Simulation summary

* Ni4Al3Ge [Im-3m]: r2SCAN density 6.833 g/cm³, mean distance to the nearest neighbour 2.484 Å, lattice constant a 5.736 Å, mean distance from Al to its 8 nearest neighbours 2.484 Å, mean distance from Ge to its 8 nearest neighbours 2.484 Å